DFT results

According to r²SCAN+rVV10, a sheet of VMoNbS6 has an E_vac − E_CBM of 5.96 eV.

At the DFT-PBEsol level, the (11-20) surface of KO3Br (R3m) (5.9 Å film) shows an E_vac − E_CBM of 2.28 eV.

At the MS-PBEl level, a (010) slab of InSb2Se (P-1, triclinic) (20.9 Å film) shows an E_vac − E_CBM of 3.94 eV.

According to DFT (r2SCAN), the (110) surface of Rb3TaSe2Po2 (Fmm2) (17.0 Å film) has an E_vac − E_CBM of 3.11 eV.